DFT results

HSE gives V_O near the HfO2/GaAs(110) interface (in amorphous HfO2, 5.4 Å from interface 1, where the upper (110) face of GaAs meets HfO2, with 3 bonds to Hf) (remark: one site in one model; a metastable level; the glass itself may hold the carrier; not converged with the cell's size; a lower structure may be missing; this method missed its lab check) a thermodynamic charge-state transition energy (+2/+1) from the valence band top of GaAs of 1.13 eV, a depth of the (+2/+1) level below the GaAs conduction band minimum of 0.12 eV, a (+2/+1) charge transition level above the VBM of amorphous HfO2 of 4.54 eV and a CTL (+2/+1) depth below the a-HfO2 CBM of 1.02 eV.